Calculations on γ-CuBr in No. 216 (+1.6% uniaxial strain along [110], other dimensions held) with PBEsol yield a mean nearest-neighbour (NN) spacing of 2.432 Å, a minimum first-shell coordination distance d_min of Cu of 2.432 Å and a distance from Cu to its farthest first-shell neighbor of 2.434 Å.
With PBE, we obtain for C54 TiSi₂ in No. 70 (+3% uniaxial strain along [001], other dimensions held) a mean nearest-neighbour (NN) spacing of 2.593 Å, a minimum first-shell coordination distance d_min of Si of 2.583 Å and a distance from Si to its farthest first-shell neighbor of 2.809 Å.
With PBEsol, we obtain for BaSrAu10 in P6/mmm (+1.6% uniaxial strain along [0001], other dimensions held) (remark: doubtful: the k-mesh, or the interpolation on it, may be too coarse) a mean nearest-neighbour (NN) spacing of 2.898 Å, a minimum first-shell coordination distance d_min of Au of 2.817 Å and a distance from Au to its farthest first-shell neighbor of 2.852 Å.
With PBE+D3(BJ), we obtain for NbW₂MoS₈ in No. 156 (+1.6% biaxial strain in the (0001) plane, other dimensions held) a mean nearest-neighbour (NN) spacing of 2.431 Å, a minimum first-shell coordination distance d_min of S of 2.419 Å and a distance from S to its farthest first-shell neighbor of 2.452 Å.
With PBE+D3(BJ), we obtain for 3R-InSe (+1% biaxial strain in the (0001) plane, other dimensions held) a mean nearest-neighbour (NN) spacing of 2.673 Å, a minimum first-shell coordination distance d_min of In of 2.673 Å and a distance from In to its farthest first-shell neighbor of 2.801 Å.
With PBE, we obtain for ordered Al₀.₅Ga₁.₅O₃ in No. 146 (+2% biaxial strain in the (0001) plane, other dimensions held) a mean nearest-neighbour (NN) spacing of 1.955 Å, a minimum first-shell coordination distance d_min of Al of 1.927 Å and a distance from Al to its farthest first-shell neighbor of 2.010 Å.
With PBE, we obtain for an isolated sheet of BN (-2.4% uniaxial strain along a shortest lattice vector) a mean nearest-neighbour (NN) spacing of 1.431 Å, a separation of the outermost nuclei along the surface normal of 0.000 Å, a minimum first-shell coordination distance d_min of B of 1.431 Å, a distance from B to its farthest first-shell neighbor of 1.449 Å and a lateral strain ε_lat (in-plane) of 0.551 %.
With PBEsol, we obtain for Co3Ge2 in P-6m2 (+1.5% uniaxial strain along [0001], other dimensions held) a mean nearest-neighbour (NN) spacing of 2.328 Å, a minimum first-shell coordination distance d_min of Co of 2.242 Å and a distance from Co to its farthest first-shell neighbor of 2.571 Å.